Calculated properties

We ran r2SCAN on HSE06 geometries on the point defect Hg_Si in low quartz (SiO2) (charge +1, spin 3/2, about C1 symmetry, nucleus: Hg with 2 O at 1.93 to 1.98 Å, part of the defect, 2.49 Å from the atom with the most spin) (remark: a lower, rearranged state exists; the ground state is unsure; the isotropic part lacks core polarization) and found that its isotropic ¹⁹⁹Hg hyperfine coupling a is -106 MHz and its axial ¹⁹⁹Hg hyperfine coupling b (A∥ = a + 2b) is -21.7 MHz.